Relaxed structures from a DFT study of As substituting for Si at the coincidence interface of Pnma NiSi(010) with two sheets of graphene

They can include metastable forms and reference structures, such as a clean host or a free molecule. Learned potentials proposed many of the starting structures, and made any amorphous part.

A periodic cell (AsC84Ni65Si64), relaxed in r2SCAN+rVV10 with the first 58 atoms held:
214
Lattice="5.0979 5.5565 0 -10.1958 11.1131 0 0.3987 -1.5391 21.9629" pbc="T T T"
C 0.135 -0.316 16.065
C -0.919 0.656 16.063
C 1.834 1.535 16.065
C -0.594 2.065 16.065
C 0.781 2.507 16.068
C -3.021 2.595 16.069
C -1.647 3.036 16.068
C 3.533 3.387 16.069
C 1.106 3.917 16.067
C -1.322 4.446 16.077
C 2.48 4.359 16.07
C 0.053 4.889 16.073
C -3.749 4.976 16.093
C -2.375 5.417 16.093
C 2.805 5.77 16.07
C -4.802 5.947 16.101
C 0.378 6.3 16.075
C 1.752 6.742 16.068
C -2.049 6.828 16.102
C -0.675 7.27 16.094
C -4.477 7.357 16.11
C -3.103 7.799 16.105
C -6.905 7.886 16.104
C -5.531 8.328 16.111
C -0.35 8.68 16.095
C -7.959 8.858 16.09
C 1.024 9.122 16.084
C -2.778 9.209 16.11
C -5.206 9.739 16.106
C -1.403 9.651 16.106
C -3.831 10.181 16.111
C -7.634 10.268 16.077
C -6.26 10.71 16.086
C -1.078 11.061 16.106
C -8.687 11.239 16.065
C -3.506 11.59 16.111
C -2.132 12.033 16.112
C -5.935 12.12 16.08
C -4.56 12.562 16.097
C -6.988 13.09 16.068
C -4.235 13.972 16.084
C -5.289 14.943 16.072
Si -0.189 -0.457 19.531
Si -2.741 3.088 19.543
Si 2.358 3.109 19.535
Si -5.304 5.098 19.546
Si -0.199 5.089 19.543
Si -2.754 8.647 19.548
Si -7.851 8.66 19.534
Si -5.306 10.656 19.54
Ni 0.627 1.664 19.604
Ni -1.927 6.532 19.612
Ni 3.173 6.527 19.611
Ni -4.482 7.213 19.619
Ni 0.625 7.204 19.621
Ni -7.029 12.102 19.615
Ni -1.935 12.096 19.614
Ni -4.481 12.772 19.607
Si -0.615 1.015 0.849
Si -3.17 4.694 0.844
Si 1.93 4.715 0.85
Si -5.723 6.562 0.835
Si -0.615 6.557 0.847
Si -8.273 10.274 0.845
Si -3.175 10.253 0.832
Si -5.726 12.134 0.835
Ni -2.301 2.51 0.878
Ni 0.25 3.207 0.881
Ni -7.405 8.075 0.871
Ni -2.302 8.062 0.866
Ni 0.249 8.749 0.873
Ni -4.856 8.754 0.869
Ni -7.404 13.636 0.88
Ni -4.853 14.325 0.873
Si 1.197 1.941 2.535
Si -1.346 3.785 2.527
Ni -4.769 5.286 2.514
Ni 0.336 5.292 2.531
Ni -2.216 5.966 2.51
Ni 2.89 5.982 2.529
Si -3.907 7.463 2.5
Si 1.198 7.477 2.525
Si -1.356 9.34 2.511
Si -6.46 9.364 2.509
Ni -9.862 10.869 2.526
Ni -4.769 10.862 2.501
Ni -7.316 11.548 2.519
Ni -2.223 11.53 2.498
Si -3.907 13.042 2.509
Si -6.453 14.919 2.522
Ni -4.86 8.752 4.141
Si -3.185 10.249 4.149
Si -0.614 1.016 4.204
Ni -2.298 2.513 4.185
Ni 0.251 3.206 4.201
Si -3.167 4.69 4.173
Si 1.943 4.72 4.203
Si -5.739 6.559 4.162
Si -0.633 6.558 4.18
Ni -7.412 8.085 4.152
Ni -2.322 8.059 4.154
Ni 0.236 8.745 4.175
Si -8.273 10.288 4.188
Si -5.711 12.14 4.17
Ni -7.396 13.653 4.19
Ni -4.853 14.332 4.159
Ni -4.782 5.262 5.799
Ni 0.331 5.283 5.822
Ni -2.244 5.956 5.832
Si -3.931 7.471 5.818
Si 1.219 7.492 5.842
Si -1.396 9.324 5.831
Si -6.422 9.393 5.787
Ni -4.758 10.877 5.836
Ni -2.258 11.514 5.794
Ni -7.301 11.579 5.829
Si -3.914 13.072 5.845
Si 1.21 1.965 5.891
Si -1.369 3.783 5.883
Si 3.779 3.79 5.881
Ni 2.885 5.995 5.881
Ni -9.863 10.882 5.861
Si -5.832 6.553 7.352
Ni -7.399 8.147 7.354
Ni 0.219 8.755 7.418
Si -0.634 1.053 7.55
Si 1.907 4.715 7.537
Si -0.619 6.566 7.455
Ni -2.375 8.026 7.452
Ni -4.868 8.701 7.531
Si -3.147 10.201 7.49
Si -8.231 10.285 7.502
Si -5.706 12.151 7.5
Ni -4.812 14.344 7.511
Ni -2.325 2.61 7.592
Ni 2.818 2.552 7.555
Ni 0.246 3.198 7.565
Si -3.253 4.817 7.627
Ni -0.056 10.72 8.946
Ni 0.402 -0.236 9.046
Ni 2.864 6.059 9.036
Ni -4.667 10.912 9.029
Si -1.393 3.988 9.14
Ni 0.364 5.336 9.055
Ni -2.106 6.19 9.142
Si -4.072 7.208 9.15
Ni -7.272 11.502 9.096
Si 1.217 1.859 9.176
Si 3.686 4.025 9.176
Si 1.125 7.468 9.188
Si -6.425 9.447 9.205
Si -3.521 13.031 9.188
Si -1.077 8.448 9.379
Ni -6.362 7.253 9.492
Ni -5.642 13.199 9.578
As -2.322 10.662 9.82
C 0.167 -0.32 12.684
C 0.491 1.09 12.686
C 1.866 1.532 12.691
C -1.937 1.62 12.692
C -0.562 2.062 12.688
C 2.189 2.943 12.686
C 3.564 3.386 12.686
C -0.238 3.472 12.698
C 1.137 3.914 12.689
C -2.665 4.001 12.732
C -1.29 4.443 12.721
C 3.889 4.795 12.684
C 1.461 5.324 12.693
C 2.836 5.766 12.685
C -0.966 5.852 12.738
C 0.409 6.295 12.722
C 0.733 7.705 12.74
C 2.108 8.148 12.719
C -8.975 9.822 12.703
C -7.6 10.264 12.72
C -7.277 11.674 12.704
C -5.902 12.115 12.716
C -5.577 13.527 12.695
C -4.201 13.969 12.723
C -3.717 4.972 12.765
C -3.393 6.381 12.78
C -2.018 6.823 12.77
C -5.819 6.911 12.805
C -4.445 7.353 12.797
C -6.872 7.883 12.783
C -1.694 8.234 12.797
C -0.318 8.676 12.78
C -4.12 8.763 12.802
C -2.746 9.204 12.826
C -6.548 9.293 12.758
C -5.173 9.735 12.776
C 0.006 10.086 12.791
C -2.422 10.616 12.838
C -4.848 11.145 12.766
C -1.046 11.058 12.826
C -3.475 11.589 12.808
C -3.15 12.997 12.775
Si 1.61 0.404 21.148
Si -0.929 2.232 21.147
Si -3.486 5.942 21.142
Si 1.617 5.943 21.149
Si -6.042 7.804 21.145
Si -0.934 7.795 21.144
Si -3.49 11.511 21.145
Si -6.033 13.36 21.149
Ni -4.37 3.761 21.151
Ni 0.729 3.762 21.155
Ni -1.821 4.418 21.161
Ni 3.284 4.428 21.158
Ni -9.47 9.331 21.156
Ni -4.38 9.327 21.153
Ni -6.925 9.988 21.152
Ni -1.828 9.982 21.154

A periodic cell (AsC84Ni65Si64), relaxed in r2SCAN+rVV10 with the first 58 atoms held:
214
Lattice="5.0979 5.5565 0 -10.1958 11.1131 0 0.3987 -1.5391 21.9629" pbc="T T T"
C 0.135 -0.316 16.065
C -0.919 0.656 16.063
C 1.834 1.535 16.065
C -0.594 2.065 16.065
C 0.781 2.507 16.068
C -3.021 2.595 16.069
C -1.647 3.036 16.068
C 3.533 3.387 16.069
C 1.106 3.917 16.067
C -1.322 4.446 16.077
C 2.48 4.359 16.07
C 0.053 4.889 16.073
C -3.749 4.976 16.093
C -2.375 5.417 16.093
C 2.805 5.77 16.07
C -4.802 5.947 16.101
C 0.378 6.3 16.075
C 1.752 6.742 16.068
C -2.049 6.828 16.102
C -0.675 7.27 16.094
C -4.477 7.357 16.11
C -3.103 7.799 16.105
C -6.905 7.886 16.104
C -5.531 8.328 16.111
C -0.35 8.68 16.095
C -7.959 8.858 16.09
C 1.024 9.122 16.084
C -2.778 9.209 16.11
C -5.206 9.739 16.106
C -1.403 9.651 16.106
C -3.831 10.181 16.111
C -7.634 10.268 16.077
C -6.26 10.71 16.086
C -1.078 11.061 16.106
C -8.687 11.239 16.065
C -3.506 11.59 16.111
C -2.132 12.033 16.112
C -5.935 12.12 16.08
C -4.56 12.562 16.097
C -6.988 13.09 16.068
C -4.235 13.972 16.084
C -5.289 14.943 16.072
Si -0.189 -0.457 19.531
Si -2.741 3.088 19.543
Si 2.358 3.109 19.535
Si -5.304 5.098 19.546
Si -0.199 5.089 19.543
Si -2.754 8.647 19.548
Si -7.851 8.66 19.534
Si -5.306 10.656 19.54
Ni 0.627 1.664 19.604
Ni -1.927 6.532 19.612
Ni 3.173 6.527 19.611
Ni -4.482 7.213 19.619
Ni 0.625 7.204 19.621
Ni -7.029 12.102 19.615
Ni -1.935 12.096 19.614
Ni -4.481 12.772 19.607
Si -3.17 4.695 0.843
Si -5.727 6.562 0.837
Si -0.618 6.555 0.849
Si -8.269 10.274 0.85
Si -3.172 10.258 0.839
Si -5.724 12.133 0.838
Si -0.613 1.013 0.852
Ni -2.301 2.509 0.883
Ni 0.25 3.205 0.885
Si 1.928 4.713 0.852
Ni -7.404 8.075 0.872
Ni -2.304 8.063 0.869
Ni 0.248 8.748 0.874
Ni -4.855 8.755 0.866
Ni -7.401 13.635 0.882
Ni -4.849 14.323 0.875
Si 1.2 1.936 2.537
Si -1.349 3.788 2.529
Ni -4.771 5.286 2.51
Ni 0.333 5.292 2.536
Ni -2.221 5.966 2.513
Ni 2.888 5.98 2.528
Si -3.912 7.464 2.501
Si 1.193 7.475 2.527
Si -1.358 9.34 2.514
Si -6.455 9.359 2.514
Ni -9.857 10.865 2.529
Ni -4.767 10.86 2.503
Ni -7.31 11.543 2.528
Ni -2.219 11.53 2.516
Si -3.899 13.043 2.515
Si -6.448 14.917 2.523
Si -0.615 1.014 4.201
Ni -2.303 2.513 4.178
Ni 0.25 3.2 4.202
Si -3.181 4.698 4.179
Si 1.944 4.71 4.198
Si -5.722 6.563 4.17
Si -0.643 6.557 4.184
Ni -7.4 8.085 4.169
Ni -2.329 8.059 4.155
Ni -4.858 8.748 4.153
Ni 0.23 8.746 4.177
Si -3.187 10.246 4.157
Si -8.26 10.28 4.198
Si -5.699 12.14 4.177
Ni -7.39 13.646 4.186
Ni -4.846 14.33 4.165
Ni -4.795 5.273 5.822
Ni 0.324 5.278 5.821
Ni -2.249 5.971 5.831
Si 1.202 7.469 5.827
Si -1.404 9.311 5.847
Si -6.396 9.378 5.819
Ni -2.252 11.52 5.787
Ni -7.283 11.571 5.838
Si 1.227 1.947 5.877
Si -1.38 3.779 5.874
Si 3.785 3.78 5.882
Ni 2.883 5.986 5.865
Si -3.929 7.494 5.872
Ni -9.858 10.873 5.853
Ni -4.751 10.878 5.853
Si -3.904 13.083 5.861
Si -5.836 6.536 7.403
Ni -7.401 8.161 7.386
Ni 0.218 8.748 7.41
Si -0.646 1.039 7.536
Ni 0.247 3.188 7.506
Si -3.229 4.738 7.542
Si 1.911 4.712 7.523
Si -0.647 6.548 7.475
Ni -2.347 8.043 7.536
Si -3.165 10.207 7.482
Si -8.246 10.306 7.511
Si -5.676 12.155 7.528
Ni -4.809 14.349 7.535
Ni -2.355 2.559 7.558
Ni 2.83 2.556 7.561
Ni -4.87 8.701 7.617
Ni -4.944 5.27 8.974
Ni 0.336 5.273 9.024
Ni 2.835 6.067 9.045
Ni 0.388 -0.211 9.058
Si -1.383 3.856 9.137
Ni -2.174 5.987 9.076
Ni -4.609 10.94 9.095
Ni -7.289 11.567 9.089
Si 1.173 1.899 9.161
Si 3.685 4.035 9.176
Si 1.029 7.42 9.208
Si -6.46 9.529 9.178
Si -3.48 13.01 9.28
Si -1.014 8.735 9.374
Ni -6.321 7.326 9.493
As -3.934 7.362 9.509
Si -2.189 10.823 9.611
Ni -5.617 13.219 9.601
C 0.144 -0.332 12.682
C 0.469 1.077 12.686
C 1.843 1.52 12.688
C -1.959 1.607 12.693
C -0.584 2.049 12.69
C 2.167 2.93 12.684
C 3.541 3.374 12.681
C -0.26 3.459 12.699
C 1.115 3.901 12.69
C -2.687 3.988 12.731
C -1.312 4.43 12.721
C 3.867 4.783 12.683
C 1.439 5.311 12.695
C -0.988 5.84 12.734
C 2.814 5.754 12.686
C 0.387 6.282 12.72
C 0.711 7.692 12.737
C 2.086 8.135 12.718
C -6.57 9.281 12.743
C -8.998 9.809 12.697
C -7.623 10.252 12.711
C -4.871 11.132 12.742
C -7.3 11.661 12.696
C -5.924 12.102 12.7
C -5.6 13.514 12.682
C -4.223 13.957 12.71
C -3.739 4.959 12.761
C -3.415 6.368 12.778
C -2.04 6.81 12.762
C -5.841 6.898 12.788
C -4.467 7.34 12.795
C -6.894 7.87 12.762
C -1.717 8.221 12.777
C -0.341 8.663 12.766
C -4.143 8.751 12.787
C -2.769 9.191 12.791
C -5.195 9.722 12.758
C -0.016 10.073 12.775
C -2.444 10.602 12.786
C -1.068 11.045 12.792
C -3.498 11.576 12.769
C -3.172 12.984 12.751
Si -0.928 2.23 21.149
Si -3.485 5.942 21.142
Si -6.042 7.804 21.145
Si -0.936 7.795 21.146
Si -3.489 11.511 21.145
Si -6.031 13.359 21.15
Si 1.61 0.405 21.151
Ni -4.371 3.761 21.153
Ni 0.729 3.762 21.156
Ni -1.82 4.418 21.159
Ni 3.284 4.427 21.162
Si 1.618 5.942 21.15
Ni -9.469 9.331 21.157
Ni -4.378 9.327 21.155
Ni -6.925 9.988 21.154
Ni -1.828 9.981 21.153

A periodic cell (AsC84Ni65Si64), relaxed in r2SCAN+rVV10 with the first 58 atoms held:
214
Lattice="5.0979 5.5565 0 -10.1958 11.1131 0 0.3987 -1.5391 21.9629" pbc="T T T"
C 0.135 -0.316 16.065
C -0.919 0.656 16.063
C 1.834 1.535 16.065
C -0.594 2.065 16.065
C 0.781 2.507 16.068
C -3.021 2.595 16.069
C -1.647 3.036 16.068
C 3.533 3.387 16.069
C 1.106 3.917 16.067
C -1.322 4.446 16.077
C 2.48 4.359 16.07
C 0.053 4.889 16.073
C -3.749 4.976 16.093
C -2.375 5.417 16.093
C 2.805 5.77 16.07
C -4.802 5.947 16.101
C 0.378 6.3 16.075
C 1.752 6.742 16.068
C -2.049 6.828 16.102
C -0.675 7.27 16.094
C -4.477 7.357 16.11
C -3.103 7.799 16.105
C -6.905 7.886 16.104
C -5.531 8.328 16.111
C -0.35 8.68 16.095
C -7.959 8.858 16.09
C 1.024 9.122 16.084
C -2.778 9.209 16.11
C -5.206 9.739 16.106
C -1.403 9.651 16.106
C -3.831 10.181 16.111
C -7.634 10.268 16.077
C -6.26 10.71 16.086
C -1.078 11.061 16.106
C -8.687 11.239 16.065
C -3.506 11.59 16.111
C -2.132 12.033 16.112
C -5.935 12.12 16.08
C -4.56 12.562 16.097
C -6.988 13.09 16.068
C -4.235 13.972 16.084
C -5.289 14.943 16.072
Si -0.189 -0.457 19.531
Si -2.741 3.088 19.543
Si 2.358 3.109 19.535
Si -5.304 5.098 19.546
Si -0.199 5.089 19.543
Si -2.754 8.647 19.548
Si -7.851 8.66 19.534
Si -5.306 10.656 19.54
Ni 0.627 1.664 19.604
Ni -1.927 6.532 19.612
Ni 3.173 6.527 19.611
Ni -4.482 7.213 19.619
Ni 0.625 7.204 19.621
Ni -7.029 12.102 19.615
Ni -1.935 12.096 19.614
Ni -4.481 12.772 19.607
Si -3.166 4.692 0.844
Si -5.725 6.563 0.835
Si -8.277 10.278 0.849
Si -3.173 10.251 0.833
Si -5.728 12.137 0.835
Si -0.613 1.011 0.855
Ni -2.298 2.507 0.88
Ni 0.251 3.205 0.887
Si 1.93 4.716 0.855
Si -0.615 6.552 0.851
Ni -7.407 8.077 0.878
Ni -2.302 8.059 0.866
Ni 0.251 8.746 0.873
Ni -4.855 8.754 0.865
Ni -7.405 13.638 0.883
Ni -4.855 14.326 0.873
Si 1.198 1.944 2.546
Si -1.347 3.781 2.534
Ni -4.769 5.281 2.507
Ni 0.337 5.29 2.54
Ni -2.216 5.963 2.516
Ni 2.892 5.98 2.537
Si -3.909 7.458 2.497
Si 1.202 7.473 2.525
Si -1.357 9.337 2.508
Si -6.454 9.372 2.502
Ni -9.863 10.868 2.538
Ni -4.766 10.862 2.498
Ni -2.225 11.527 2.502
Ni -7.315 11.55 2.523
Si -3.914 13.044 2.513
Si -6.451 14.913 2.531
Ni -7.401 8.082 4.129
Ni -4.862 8.738 4.142
Si -3.187 10.238 4.147
Si -0.615 1.014 4.217
Ni -2.301 2.516 4.196
Ni 0.25 3.205 4.214
Si -3.173 4.694 4.18
Si 1.942 4.721 4.213
Si -5.73 6.551 4.16
Si -0.632 6.559 4.186
Ni -2.326 8.053 4.153
Ni 0.236 8.745 4.165
Si -8.269 10.281 4.191
Si -5.706 12.143 4.171
Ni -7.395 13.652 4.209
Ni -4.853 14.332 4.184
Ni -4.789 5.262 5.816
Ni 0.327 5.289 5.83
Ni -2.246 5.962 5.838
Si -3.947 7.464 5.842
Si -1.384 9.306 5.825
Si -6.422 9.353 5.801
Ni -4.746 10.846 5.809
Ni -2.25 11.508 5.781
Ni -7.31 11.554 5.824
Si -3.855 13.095 5.836
Si 1.211 1.96 5.899
Si -1.375 3.787 5.895
Si 3.772 3.812 5.897
Ni 2.879 6.006 5.89
Si 1.205 7.507 5.855
Ni -9.858 10.881 5.882
Si -5.869 6.481 7.421
Ni -7.394 8.144 7.417
Si 1.905 4.73 7.548
Si -0.615 6.57 7.468
Ni -2.368 8.024 7.462
Ni 0.211 8.768 7.457
Si -3.161 10.176 7.457
Si -8.232 10.28 7.539
As -5.695 12.132 7.538
Ni -4.795 14.342 7.532
Si -0.644 1.059 7.564
Ni -2.343 2.604 7.601
Ni 2.811 2.578 7.582
Ni 0.244 3.204 7.558
Si -3.241 4.805 7.619
Ni -4.876 8.679 7.57
Ni -5.074 5.176 9.037
Ni 0.395 -0.219 9.066
Ni 0.359 5.323 9.064
Ni 2.847 6.072 9.061
Ni -2.104 6.16 9.138
Ni -4.551 10.913 9.123
Ni -7.297 11.531 9.148
Si 1.177 1.888 9.204
Si -1.392 3.96 9.155
Si 3.688 4.037 9.203
Si -4.019 7.237 9.165
Si 1.07 7.469 9.226
Si -6.399 9.485 9.252
Si -3.439 13.032 9.343
Si -1.137 8.532 9.412
Ni -6.28 7.288 9.53
Si -2.237 10.779 9.628
Ni -5.591 13.231 9.653
C 0.2 -0.307 12.698
C 0.524 1.103 12.7
C 1.899 1.545 12.704
C -1.903 1.632 12.701
C -0.528 2.074 12.7
C -2.956 2.604 12.721
C 2.223 2.955 12.699
C 3.597 3.399 12.697
C -0.204 3.484 12.708
C 1.17 3.927 12.701
C -2.631 4.013 12.731
C -1.257 4.456 12.725
C 3.923 4.808 12.697
C 1.494 5.337 12.703
C 2.87 5.779 12.696
C -0.932 5.865 12.737
C 0.442 6.307 12.725
C 0.767 7.717 12.737
C -8.942 9.835 12.714
C -7.567 10.277 12.727
C -7.244 11.687 12.712
C -5.869 12.128 12.716
C -5.544 13.54 12.7
C -4.167 13.983 12.728
C -3.683 4.985 12.752
C -3.359 6.394 12.764
C -1.984 6.836 12.758
C -5.785 6.924 12.782
C -4.411 7.366 12.778
C -6.838 7.896 12.772
C -1.66 8.246 12.774
C -0.285 8.689 12.764
C -4.087 8.776 12.777
C -2.713 9.217 12.787
C -6.514 9.306 12.755
C -5.139 9.748 12.763
C 0.04 10.099 12.767
C -2.388 10.628 12.788
C -1.012 11.071 12.789
C -4.815 11.158 12.753
C -3.442 11.601 12.778
C -3.116 13.01 12.765
Si -0.927 2.23 21.149
Si -3.484 5.94 21.141
Si 1.618 5.941 21.148
Si -6.044 7.804 21.147
Si -0.934 7.794 21.146
Si -3.489 11.513 21.146
Si -6.034 13.36 21.149
Si 1.609 0.406 21.151
Ni -4.37 3.76 21.152
Ni 0.73 3.761 21.156
Ni -1.819 4.417 21.16
Ni 3.285 4.427 21.161
Ni -9.47 9.332 21.156
Ni -4.38 9.327 21.154
Ni -6.927 9.989 21.154
Ni -1.828 9.982 21.156

A slab (AsC84Ni65Si64), relaxed in r2SCAN+rVV10 with the first 58 atoms held:
214
Lattice="5.0979 5.5565 0 -10.1958 11.1131 0 0 0 31.92" pbc="T T F"
C -0.594 2.065 9.863
C 0.781 2.507 9.867
C -1.647 3.036 9.866
C 1.106 3.917 9.866
C -1.322 4.446 9.875
C 2.48 4.359 9.868
C 0.053 4.889 9.871
C -3.749 4.976 9.891
C -2.375 5.417 9.891
C 2.805 5.77 9.868
C -4.802 5.947 9.9
C 4.179 6.213 9.862
C 0.378 6.3 9.873
C 1.752 6.742 9.866
C -2.049 6.828 9.9
C -0.675 7.27 9.892
C -4.477 7.357 9.908
C -3.103 7.799 9.903
C -6.905 7.886 9.902
C 2.077 8.152 9.867
C -5.531 8.328 9.909
C -0.35 8.68 9.893
C -7.959 8.858 9.888
C 1.024 9.122 9.882
C -2.778 9.209 9.908
C -5.206 9.739 9.904
C -1.403 9.651 9.904
C -3.831 10.181 9.909
C -7.634 10.268 9.876
C -6.26 10.71 9.884
C -1.078 11.061 9.904
C -8.687 11.239 9.863
C -3.506 11.59 9.909
C -2.132 12.033 9.91
C -5.935 12.12 9.878
C -8.362 12.648 9.864
C -4.56 12.562 9.895
C -6.988 13.09 9.866
C -4.235 13.972 9.882
C -6.663 14.5 9.867
C -5.289 14.943 9.87
C -4.963 16.354 9.863
Si -2.741 3.088 13.341
Si 2.358 3.109 13.333
Si -0.199 5.089 13.341
Si -2.754 8.647 13.346
Si -7.851 8.66 13.332
Si -5.306 10.656 13.338
Si -0.206 10.655 13.345
Si -5.287 16.213 13.329
Ni 0.627 1.664 13.402
Ni -1.927 6.532 13.411
Ni 3.173 6.527 13.409
Ni -4.482 7.213 13.417
Ni 0.625 7.204 13.419
Ni -7.029 12.102 13.413
Ni -1.935 12.096 13.412
Ni -4.481 12.772 13.406
C 0.42 1.05 6.504
C -0.634 2.023 6.504
C 2.119 2.902 6.504
C -0.308 3.431 6.505
C 1.065 3.875 6.504
C -2.736 3.96 6.511
C -1.362 4.404 6.509
C 3.818 4.754 6.504
C -3.79 4.933 6.517
C 1.391 5.283 6.505
C 2.765 5.727 6.504
C -1.037 5.812 6.511
C -3.464 6.342 6.519
C 0.337 6.256 6.509
C -2.09 6.786 6.517
C -5.892 6.871 6.522
C 3.09 7.136 6.505
C -4.518 7.315 6.522
C 0.663 7.665 6.511
C -6.946 7.844 6.52
C 2.036 8.109 6.508
C -1.765 8.194 6.519
C -0.391 8.638 6.517
C -4.193 8.723 6.522
C -2.819 9.167 6.522
C -6.62 9.252 6.518
C -5.246 9.696 6.52
C -0.066 10.046 6.519
C -7.674 10.225 6.512
C -2.493 10.575 6.522
C -1.119 11.019 6.522
C -4.921 11.104 6.518
C -3.547 11.548 6.521
C -7.348 11.634 6.509
C -5.974 12.077 6.513
C -8.402 12.607 6.505
C -3.222 12.957 6.518
C -5.649 13.486 6.51
C -4.275 13.93 6.513
C -6.703 14.459 6.505
C -3.95 15.338 6.509
C -5.003 16.311 6.505
Si -0.929 2.233 14.945
Si -3.485 5.945 14.945
Si -6.044 7.804 14.946
Si -0.934 7.795 14.945
Si -3.492 11.515 14.948
Si -6.035 13.362 14.947
Ni 0.732 3.764 14.956
Ni -1.822 4.418 14.96
Ni 3.283 4.429 14.958
Si 1.618 5.945 14.952
Ni -4.38 9.328 14.953
Ni 0.728 9.319 14.953
Ni -6.929 9.989 14.956
Ni -1.831 9.982 14.958
Si -8.587 11.521 14.952
Ni -4.372 14.889 14.953
Ni 0.649 1.666 16.648
Si -2.766 3.154 16.609
Si 2.331 3.182 16.621
Si -0.215 5.013 16.616
Ni -1.9 6.522 16.63
Ni 3.202 6.529 16.644
Ni -4.462 7.213 16.637
Ni 0.65 7.205 16.642
Si -7.882 8.736 16.611
Si -2.781 8.711 16.598
Si -5.331 10.594 16.603
Si -0.229 10.58 16.601
Ni -7.005 12.104 16.648
Ni -1.91 12.096 16.639
Ni -4.461 12.784 16.639
Si -5.316 16.14 16.618
Si -0.945 2.242 18.303
Ni 0.74 3.754 18.302
Ni -1.815 4.421 18.281
Ni 3.294 4.441 18.311
Si -3.508 5.917 18.265
Si 1.609 5.936 18.298
Si -6.068 7.83 18.276
Si -0.958 7.802 18.274
Ni -4.376 9.325 18.274
Ni 0.731 9.3 18.273
Ni -6.923 10.008 18.285
Ni -1.83 9.988 18.26
Si -8.603 11.516 18.308
Si -3.516 11.507 18.283
Si -6.053 13.38 18.3
Ni -4.366 14.888 18.302
Si -2.767 3.151 19.945
Ni -1.922 6.513 19.914
Ni -4.468 7.203 19.906
Ni 0.639 7.203 19.936
Si -2.784 8.696 19.905
Si -5.324 10.605 19.941
Si -0.24 10.575 19.92
Ni -1.917 12.1 19.909
Ni 0.651 1.666 19.975
Si 2.343 3.186 19.99
Si -0.226 5.018 19.954
Ni 3.207 6.536 19.978
Si -7.878 8.747 19.965
Ni -7.001 12.118 19.965
Ni -4.462 12.791 19.953
Si -5.311 16.141 19.998
Ni -1.856 9.969 21.539
Ni 0.734 3.756 21.614
Ni -1.845 4.427 21.598
Si -3.543 5.927 21.597
Si 1.615 5.973 21.633
Si -6.03 7.825 21.563
Si -0.993 7.776 21.589
Ni -4.363 9.321 21.578
Ni 0.711 9.283 21.569
Ni -6.902 10.028 21.607
Si -3.498 11.526 21.62
Si -0.952 2.246 21.677
Ni 3.276 4.452 21.684
Si -8.58 11.55 21.68
Si -6.023 13.349 21.689
Ni -4.364 14.902 21.665
Si -0.23 5.068 23.225
Ni -1.983 6.511 23.227
Ni 0.605 7.248 23.217
Si -2.789 8.666 23.219
Si -0.372 10.495 23.177
Ni -1.897 12.14 23.167
Si 2.312 3.146 23.33
Ni -4.484 7.143 23.302
Si -7.802 8.713 23.264
Si -5.281 10.585 23.267
Ni -4.399 12.783 23.298
Si -5.312 16.224 23.326
Ni 0.635 1.662 23.376
Si -2.853 3.286 23.372
Ni 3.163 6.642 23.383
Ni -6.982 12.108 23.362
Ni -4.26 14.915 24.737
Ni 0.746 3.829 24.794
Ni 3.263 4.525 24.774
Ni 0.412 9.198 24.796
Ni -6.854 9.938 24.85
Si -1.015 2.492 24.899
Ni -1.735 4.666 24.897
Si -3.665 5.72 24.937
Ni -4.206 9.352 24.851
Si -6.045 13.609 24.936
Si 1.493 5.948 24.976
Si -6.002 7.906 25.008
Si -3.087 11.429 25.07
Si -0.733 6.979 25.192
Ni -0.829 11.275 25.302
As -8.546 11.479 25.284
Ni -5.233 11.629 25.322
Si -1.855 9.209 25.433
